{"compound": "Bi₂Ge₃S₆", "space_group": "C2/m, monoclinic", "system": "n-type carriers", "method": "r2SCAN with spin–orbit coupling", "remark": "The undoped crystal's own electrons and holes change the coefficient by 10 μV/K or more up to 10¹⁸ per cm³ at 300 K, up to 10¹⁹ at 600 K and up to 10²⁰ at 900 K, and the second set's often at heavier doping and lower temperature too. Those values hang on the gap, and on giving electrons and holes the same relaxation time. r2SCAN usually makes a gap too narrow. HSE06 gives these bands a gap of 0.38 eV", "Seebeck coefficient at 600 K (doping 1e+18 per cm³) [μV/K]": -77, "Seebeck coefficient at 600 K (doping 1e+19 per cm³) [μV/K]": -166, "Seebeck coefficient at 600 K (doping 1e+20 per cm³) [μV/K]": -106, "Seebeck coefficient at 600 K (doping 1e+21 per cm³) [μV/K]": -65}
{"compound": "Zn₂Ba₂O₂TeSe", "space_group": "P3m1, trigonal", "method": "r2SCAN", "highest phonon frequency [cm-1]": 586, "highest longitudinal phonon frequency at gamma [cm-1]": 586, "mean phonon frequency [cm-1]": 178, "Debye temperature of the mean phonon frequency [K]": 341, "widest phonon gap [cm-1]": 141, "zero point energy [meV/atom]": 33.1}
{"compound": "CdAg₂SiTe₂Se₂", "space_group": "C2, monoclinic", "method": "r2SCAN and r2SCAN+rVV10", "remark": "signs depend on the cell's orientation", "electrons' part of the Pockels coefficient (r43) [pm/V]": 4.52, "electrons' part of the Pockels coefficient (r32) [pm/V]": 4.34, "electrons' part of the Pockels coefficient (r22) [pm/V]": 3.14, "electrons' part of the Pockels coefficient (r41) [pm/V]": 2.65, "electrons' part of the Pockels coefficient (r52) [pm/V]": 2.48, "electrons' part of the Pockels coefficient (r63) [pm/V]": 2.53}
{"compound": "MnLaF₅", "space_group": "C2/c, monoclinic", "method": "r2SCAN+U", "rms displacement at 298 K (La, a) [Å]": 0.086, "rms displacement at 298 K (La, b) [Å]": 0.095, "rms displacement at 298 K (La, c) [Å]": 0.090, "rms displacement at 298 K (Mn, a) [Å]": 0.091, "rms displacement at 298 K (Mn, b) [Å]": 0.096, "rms displacement at 298 K (Mn, c) [Å]": 0.100}
{"compound": "α-V₂Mg₂O₇", "space_group": "P2₁/c, monoclinic", "method": "r2SCAN", "strongest infrared line [cm-1]": 838, "strongest infrared line's intensity [km/mol]": 1414, "total infrared intensity [km/mol]": 8584, "highest polar longitudinal frequency [cm-1]": 1025}
{"compound": "SnHgCuAgTe₄", "space_group": "I4̄, tetragonal", "system": "n-type carriers", "method": "HSE06 with spin–orbit coupling", "Seebeck coefficient at 900 K (doping 1e+18 per cm³) [μV/K]": -105, "Seebeck coefficient at 900 K (doping 1e+19 per cm³) [μV/K]": -154, "Seebeck coefficient at 900 K (doping 1e+20 per cm³) [μV/K]": -120}
{"compound": "Zn₄RbP₃", "space_group": "P4/mmm, tetragonal", "method": "r2SCAN with spin–orbit coupling", "remark": "The undoped crystal's own electrons and holes change the coefficient by 10 μV/K or more up to 10¹⁹ per cm³ at 600 K and up to 10²⁰ at 900 K, and the second set's often at heavier doping and lower temperature too. Those values, of which some even have their sign reversed, hang on the gap, and on giving electrons and holes the same relaxation time. r2SCAN usually makes a gap too narrow. HSE06 gives these bands a gap of 0.96 eV", "undoped conductivity over relaxation time (300 K) [×10¹⁸ per Ω m s]": 0.00054, "undoped conductivity over relaxation time (600 K) [×10¹⁸ per Ω m s]": 0.13, "undoped conductivity over relaxation time (900 K) [×10¹⁸ per Ω m s]": 0.92}
{"compound": "SmBi2O4Cl", "space_group": "P4/mmm", "system": "at 600 K", "method": "r2SCAN", "lattice thermal conductivity (a) [W/(m K)]": 4.2, "lattice thermal conductivity (b) [W/(m K)]": 4.2, "lattice thermal conductivity (c) [W/(m K)]": 0.66}